Computed values

compound  symmetry  system  theory  remark  ΔEf [eV atom⁻¹]
Cu2WS2Se2  Fmm2  -  rSCAN  doubtful: it includes the strain energy of another functional's geometry  -0.5
Mo4S3Te4Se  Pm  -  rev-vdW-DF2  -  -0.6
Ta3S4  C2/m  -  MACE-MPA-0 (machine-learned potential)  -  -0.9
ordered Hf0.6Zr0.4S2  C2/m  ultrathin sheet, 1L  LDA  doubtful: it includes the strain energy of another functional's geometry  -1.6